Compound  Case  Theory  Remark  Result
V_O with 2 added F near the m-HfO$_2$(001)/a-SiO$_2$ interface  m-HfO$_2$ side of interface 2, defect-interface separation 0.5 Å  r2SCAN meta-GGA  one site in one model; includes a wider rearrangement of the stack; not checked against measurements  passivation reaction energy (negative if exothermic) exchanging atoms with F2 molecules (Fermi level at mid-gap of monoclinic HfO2) -10.76 eV; passivation reaction energy (negative if exothermic) from 2 HF, releasing H2 (Fermi level at mid-gap of monoclinic HfO2) -5.12 eV
SiO$_2$ on Si$_{0.75}$Ge$_{0.25}$(001) with the in-plane lattice parameter of the Si$_{0.75}$Ge$_{0.25}$ fixed to that of Si  Si dangling bond (backed by two Si and one Ge, a model of the Pb1 centre) with added F near the interface, in the Si$_{0.75}$Ge$_{0.25}$, 1.0 Å away from interface 1  r2SCAN meta-GGA  one site in one model; the site was built around H, so may be tight; a lower structure may be missing; not checked against measurements  energy change upon passivation, with atoms supplied by or released as F$_2$ molecules and the Fermi energy at the center of the Si$_{0.75}$Ge$_{0.25}$ bandgap (negative when exothermic) -4.66 eV; passivation energy ΔE$_{pass}$ with HF as precursor and 1/2 H$_2$ as by-product (negative = exothermic), E$_F$ at midgap of Si$_{0.75}$Ge$_{0.25}$ -1.84 eV